Task: estimate the OFR2 result for Sr4Pd5Zn3 (P-6m2).
Answer: density of states N(E) averaged over approximately EF ± 0.4 eV 0.385 states/eV per atom

Q: What does GGA-PBEsol give for a C-on-P substitution (C(P)) (site 4 of 8) in Ta3Nb5P8 (Cm) (1 out of 16)?
A: The density of states N(E) averaged over approximately EF ± 0.4 eV is 0.324 states/eV per atom.

Q: What does r²SCAN give for Ge substituting for Sn in RhSn2 (I4/mcm) (1 in 16)?
A: The density of states N(E) averaged over approximately EF ± 0.4 eV is 0.356 states/eV per atom.

Q: What does GGA-PBEsol give for a C-on-N substitution (C(N)) (next to 2 Ta, 3 Ti and 1 Zr) in ZrTi2TaN4 (P2/m) (1 out of 16)?
A: The density of states N(E) averaged over approximately EF ± 0.4 eV is 0.381 states/eV per atom.

Q: What does MS-B86bl give for rock salt indium monotelluride?
A: The density of states N(E) averaged over approximately EF ± 0.4 eV is 0.438 states/eV per atom.

Q: What does r2SCAN+D3(BJ)-ATM give for zirconium monosulfide (P4/nmm)?
A: The density of states N(E) averaged over approximately EF ± 0.4 eV is 0.569 states/eV per atom.

Task: estimate the LDA result for Ti3Te5 (P-1).
Answer: density of states N(E) averaged over approximately EF ± 0.4 eV 0.747 states/eV per atom

Task: estimate the rMS-RPBEl result for a neutral Nb-site vacancy (V(Nb)) in Ti2NbRh3 (P4/mmm) (supercell size: 24 atoms).
Answer: density of states N(E) averaged over approximately EF ± 0.4 eV 0.829 states/eV per atom

Task: estimate the HISS result for a F-on-O substitution (F(O)) (3-fold site) in SrCu2O3 (Cmmm) (doped with 5.56% fluorine).
Answer: density of states N(E) averaged over approximately EF ± 0.4 eV 0.212 states/eV per atom

Q: What does r2SCAN+rVV10 give for MnFeCo3PtNi2 (P2/m)?
A: The density of states N(E) averaged over approximately EF ± 0.4 eV is 0.680 states/eV per atom, the degree of spin polarisation around EF is -54.71 % and the largest on-site spin moment is 3.667 Bohr magnetons.

Q: What does r²SCAN give for a Ni-on-Pt substitution (Ni(Pt)) (site 1 of 4) in Mg2ZrPt9 (P4/mmm) (1 out of 18)?
A: The density of states N(E) averaged over approximately EF ± 0.4 eV is 0.692 states/eV per atom.

Q: What does r²SCAN give for Hf substituting for Ti in TiTaWRu (P4mm) (1 in 8)?
A: The density of states N(E) averaged over approximately EF ± 0.4 eV is 0.541 states/eV per atom.

Task: estimate the GGA-PBEsol result for a Ti-on-Co substitution (Ti(Co)) in Co2FeAl (Fm-3m) (1 out of 16) (remark: doubtful).
Answer: density of states N(E) averaged over approximately EF ± 0.4 eV 0.521 states/eV per atom, degree of spin polarisation around EF -9.78 %, total spin moment ms of the cell 35.75 Bohr magnetons and largest on-site spin moment 2.724 Bohr magnetons

Q: What does HSE give for a vanadium-on-Ti substitution (site 4 of 4) in tetratitanium heptoxide (P-1) (1 out of 16) (remark: doubtful: the cell isn't fully relaxed)?
A: The density of states N(E) averaged over approximately EF ± 0.4 eV is 0.009 states/eV per atom, the total spin moment ms of the cell is 9 Bohr magnetons and the largest on-site spin moment is 2.183 Bohr magnetons.

Task: estimate the r²SCAN result for a Cd-on-Ni substitution (Cd(Ni)) in awaruite (Ni3Fe) (1 out of 24).
Answer: density of states N(E) averaged over approximately EF ± 0.4 eV 0.643 states/eV per atom, degree of spin polarisation around EF -58.80 % and largest on-site spin moment 3.142 Bohr magnetons

Task: estimate the r²SCAN result for a neutral N self-interstitial (N(i)) in Zr4Mo4CN7 (Pm) (supercell size: 32 atoms).
Answer: density of states N(E) averaged over approximately EF ± 0.4 eV 0.332 states/eV per atom